Formula; Space group; Case; Method; Remark; Result
monoclinic Li2CrO3; Cc; (010)-oriented surface, 4.2 Å film; DFT (PBE); -; "mean nearest-neighbor separation 1.782 Å; slab thickness between the outermost nuclei 4.034 Å; shortest interatomic distance d_min 1.688 Å"
rock-salt lead sulphide; -; (001)-oriented surface, 14.8 Å film; DFT (r2SCAN); -; "mean nearest-neighbor separation 2.835 Å; slab thickness between the outermost nuclei 11.75 Å; shortest interatomic distance d_min 2.794 Å"
CaMnO3; Pnma; (100) surface, 10.6 Å film; DFT (PBEsol); not the ground state; "mean nearest-neighbor separation 1.915 Å; slab thickness between the outermost nuclei 9.870 Å; shortest interatomic distance d_min 1.716 Å"
TaNbN2; P-6m2; (11-20) surface, 5.9 Å film; DFT (PBE); -; "mean nearest-neighbor separation 2.115 Å; slab thickness between the outermost nuclei 4.240 Å; shortest interatomic distance d_min 2.047 Å"
tetragonal Sm2O2Te; I4/mmm; (101)-oriented surface, 7.5 Å film; DFT (PBEsol); -; "mean nearest-neighbor separation 2.399 Å; slab thickness between the outermost nuclei 5.867 Å; shortest interatomic distance d_min 2.144 Å"
monoclinic HfSnSe4; P2/m; two-dimensional crystal, 1 layer; r2SCAN+D3(BJ); -; "mean nearest-neighbor separation 2.680 Å; z_max − z_min of the atomic positions 3.142 Å; unit cell dimension a 3.762 Å; unit-cell parameter b 6.644 Å"
trigonal LaYO3 (lanthanum yttriate); P3m1; (11-20)-oriented surface, 5.7 Å film; DFT (PBE); -; "mean nearest-neighbor separation 2.199 Å; slab thickness between the outermost nuclei 4.383 Å; shortest interatomic distance d_min 2.077 Å"
trigonal HfSiC2; P3m1; (11-20)-oriented surface, 8.2 Å film; DFT (PBEsol); -; "mean nearest-neighbor separation 1.944 Å; slab thickness between the outermost nuclei 6.708 Å; shortest interatomic distance d_min 1.758 Å"
CaAg; -; (001) slab, about 14 Å thick, with Au for the outermost Ag; DFT (PBEsol); -; "mean nearest-neighbor separation 2.936 Å; z_max − z_min of the atomic positions 11.44 Å; distance from a substituent to the closest unsubstituted atom of the slab 2.796 Å"
BiSbS3; Cm; sheet, 1 layer; r2SCAN+D3(BJ); -; "mean nearest-neighbor separation 2.530 Å; z_max − z_min of the atomic positions 6.694 Å; unit cell dimension a 3.839 Å; unit-cell parameter b 14.41 Å"
tetragonal RuNiAl3; I4mm; (110)-oriented surface, 6.5 Å film; DFT (PBE); -; "mean nearest-neighbor separation 2.502 Å; slab thickness between the outermost nuclei 4.652 Å; shortest interatomic distance d_min 2.388 Å"
tetragonal Co2PdNi2; I4mm; (110)-oriented surface, 3.5 Å film; DFT (LDA); -; "mean nearest-neighbor separation 2.321 Å; slab thickness between the outermost nuclei 1.992 Å; shortest interatomic distance d_min 2.268 Å"
face-centered cubic copper; -; (110)-oriented surface, 14.2 Å film; DFT (PBE); -; "mean nearest-neighbor separation 2.529 Å; slab thickness between the outermost nuclei 12.66 Å; shortest interatomic distance d_min 2.496 Å"
TiAl (titanium monoaluminide); -; (110) slab, about 8 Å thick ({100} on the underlying cubic axes), with Ga for the outermost Al; DFT (PBE); -; "mean nearest-neighbor separation 2.783 Å; z_max − z_min of the atomic positions 5.898 Å; distance from a substituent to the closest unsubstituted atom of the slab 2.778 Å"
B2 ScCd; Pm-3m; (110)-oriented surface, 7.4 Å film; DFT (PBEsol); -; "mean nearest-neighbor separation 3.003 Å; slab thickness between the outermost nuclei 4.919 Å; shortest interatomic distance d_min 2.992 Å"
hexagonal ordered Hf0.5Zr0.5N; P-6m2; (11-20)-oriented surface, 4.7 Å film; DFT (PBEsol); -; "mean nearest-neighbor separation 2.098 Å; slab thickness between the outermost nuclei 3.032 Å; shortest interatomic distance d_min 2.040 Å"
cubic BaPtSi; P213; (001)-oriented surface, 9.9 Å film; DFT (PBEsol); -; "mean nearest-neighbor separation 2.585 Å; slab thickness between the outermost nuclei 8.514 Å; shortest interatomic distance d_min 2.301 Å"
WMoSi4; Cmme; (110) surface, 5.9 Å film; DFT (PBEsol); -; "mean nearest-neighbor separation 2.423 Å; slab thickness between the outermost nuclei 5.366 Å; shortest interatomic distance d_min 2.332 Å"
AgAl4; C2/m; (100) surface, 12.3 Å film; DFT (PBEsol); -; "mean nearest-neighbor separation 2.812 Å; slab thickness between the outermost nuclei 11.63 Å; shortest interatomic distance d_min 2.799 Å"
tetragonal LiAlSi; P4/nmm; (001)-oriented surface, 13.2 Å film; DFT (PBEsol); -; "mean nearest-neighbor separation 2.620 Å; slab thickness between the outermost nuclei 11.07 Å; shortest interatomic distance d_min 2.543 Å"
Si2CGe; I-42d; (110) surface, 8.8 Å film; DFT (r2SCAN); -; "mean nearest-neighbor separation 1.992 Å; slab thickness between the outermost nuclei 7.946 Å; shortest interatomic distance d_min 1.793 Å"
FeSi-type ruthenium monosilicide; P213; (001)-oriented surface, 7.1 Å film; DFT (PBE); -; "mean nearest-neighbor separation 2.426 Å; slab thickness between the outermost nuclei 5.484 Å; shortest interatomic distance d_min 2.416 Å"
rhombohedral MnNiTe2; R3m; two-dimensional crystal, 4 layers; rev-vdW-DF2; -; "mean nearest-neighbor separation 2.559 Å; z_max − z_min of the atomic positions 24.45 Å; average interlayer spacing 6.883 Å"
tetragonal Sb2OS2 (antimony oxysulfide); P4/nmm; two-dimensional crystal, 2 layers; PBE+D3(BJ); -; "mean nearest-neighbor separation 2.422 Å; z_max − z_min of the atomic positions 23.88 Å; average interlayer spacing 13.44 Å"